When copper(I) fluoride (CuF) [I4/mmm] is calculated with r2SCAN meta-GGA, the net moment is 0.04 μB per atom.